According to DFT (r2SCAN), Cu6ZnIn (space group P-6m2) has a width of the hyperbolic frequency range of 0.00 eV and an absorptive part ε_2 of the interband dielectric function averaged from 800 to 2500 nm of 23.
At the DFT (r2SCAN) level, Ba2HoCu3O7 (space group Pmmm) shows a worst-axis ρ_0λ of 313 ×10⁻¹⁶ Ω m².